Computed values

Mg₄CdS₅ (P3m1) | a fit to the RPA's screening (on r2SCAN's bands) | screening parameter: 1.20 Å⁻¹
Zn₂Sn₂SbP₃ (C2) | a fit to the RPA's screening (on r2SCAN's bands) | screening parameter: 1.20 Å⁻¹
Zn₅TeSe₄ (I4̄m2) | a fit to the RPA's screening (on r2SCAN's bands) | screening parameter: 1.20 Å⁻¹
Mg₂CdZnO₄ (Pmn2₁) | a fit to the RPA's screening (on r2SCAN's bands) | screening parameter: 1.34 Å⁻¹
Sr2ScGaO5 (Ima2) | a fit to the RPA's screening (on r2SCAN's bands) | screening parameter: 1.39 Å⁻¹
In₄SiO₈ (C2/m) | a fit to the RPA's screening (on r2SCAN's bands) | screening parameter: 1.37 Å⁻¹
YS₂ (P2₁/c) | a fit to the RPA's screening (on r2SCAN's bands) | screening parameter: 1.33 Å⁻¹
Mg₂Ge₂As₃P (C2) | a fit to the RPA's screening (on r2SCAN's bands) | screening parameter: 1.16 Å⁻¹
Y3BiS6 (P21/m) | a fit to the RPA's screening (on r2SCAN's bands) | screening parameter: 1.27 Å⁻¹
CuCdVO4 (Cmcm) | a fit to the RPA's screening (on r2SCAN's bands) | screening parameter: 1.37 Å⁻¹
Na2CuTaSe4 (C2/c) | a fit to the RPA's screening (on r2SCAN's bands) | screening parameter: 1.15 Å⁻¹
As₂Se₃ (C2/m) | a fit to the RPA's screening (on r2SCAN's bands) | screening parameter: 1.21 Å⁻¹